Calculated properties

Ti8CN7 (space group Cmmm, #65) | PBEsol (remark: doubtful: it includes the strain energy of another functional's geometry) | E_form -2.08 eV/atom
Si2GeO6 (space group C2, #5), -1% isotropic strain within the (001) plane | vdW-DF2 | strain energy 0.793 meV atom⁻¹ | average in-plane stress (σ_xx + σ_yy)/2 (tensile > 0) -0.974 GPa
PbZn2SeTe2 (space group Cm, #8) | r²SCAN | mass density 6.038 g cm⁻³ | average distance from each atom to its closest neighbor 2.637 Å | a-axis lattice constant 15.98 Å | unit-cell parameter b 4.354 Å | cell parameter along the c axis 10.71 Å | lattice angle β of the conventional cell 97.23 degrees
Ga3P2As (space group P3m1, #156), P = 2 GPa | GFN1-xTB (tight binding) | mean atomic volume 22.3 Å³/atom
Ge3S2Te (space group P-3m1, #164) | PBE | compression modulus 58 GPa
Fe3GeS4O (space group P-6m2), on the lattice of V3GeS4O | SCAN | total magnetic moment per atom 1.33 μB/atom
TiWCN (space group R3m, #160), P = 6 GPa | PET-OMAD-S (machine-learned potential) | mean atomic volume 9.7 Å³/atom
NaSb (space group F-43m, #216) | PET-OMat-S (machine-learned potential) | relative total energy (P21/c phase taken as zero) 883.4 meV atom⁻¹